crystal & case & functional & remark & forward activation energy [eV] & reverse reaction barrier [eV] \\
\hline
a regular O atom near the interface of amorphous SiO2 on amorphous InGaZnO4 (model 2) & 4.2 Å into the amorphous InGaZnO4 from interface 1, total charge +1, reaction: O-H → H on another O, sought towards the channel's middle & r2SCAN & one path at one site in one model; an end point may not be fully relaxed; more than one step, with one saddle converged; not checked against measurements & 0.40 & 1.19 \\